Computed values

bare (110) face of tungsten, bis(ethylcyclopentadienyl)ruthenium adsorbed on a full inhibitor layer of bis(dimethylamino)dimethylsilane (bound by SiMe2(NMe2)2 → SiC4H12N* + C2H6N*; 1.3 per nm²), less one molecule per cell,, 1.48 nm² supercell by r2SCAN+rVV10 => nearest-neighbor distance from the molecule's C to surface W 2.19 Å, nearest-neighbor distance from the molecule's Ru to surface W 2.44 Å, z(Ru, precursor) − z(top heavy atom, undisturbed layer) -1.7 Å, net Bader charge of the adsorbed molecule -2.25 e